DFT results

At the r2SCAN+rVV10 level, the reaction N-H* + SiH3(NiPr2) → N-SiH3* + HNiPr2 (first ligand exchange) on amorphous Si3N4 with 4.3 NH2 and 4.3 NH per nm² (1.16 nm² supercell) (remark: one patch of a glass that a learned potential made) shows a highest occupied level of the slab (before the step, relative to vacuum) of -4.52 eV and a lowest unoccupied level of the slab (before the step, relative to vacuum) of -0.78 eV.
At the r2SCAN+rVV10 level, the reaction La-O-H* + ZrCl4 → La-O-ZrCl3* + HCl (next cycle's ligand exchange; following O-H* + LaCp3 → O-La(C5H5)2* + CpH and then O-La(C5H5)2* + H2O → O-La(C5H5)(OH)* + CpH and then O-La(C5H5)(OH)* + H2O → O-La(OH)2* + CpH; the grafted La is bonded to two O and two OH of the surface) on α-cristobalite SiO2(101) with 4.9 single silanols per nm² (1.63 nm² cell) (remark: the starting surface has a lower form) shows a highest occupied level of the slab (before the step, relative to vacuum) of -7.07 eV, a lowest unoccupied level of the slab (before the step, relative to vacuum) of -1.37 eV, a highest occupied level of the slab (after the step, with any gaseous product gone, relative to vacuum) of -7.66 eV and a lowest unoccupied level of the slab (after the step, with any gaseous product gone, relative to vacuum) of -2.77 eV.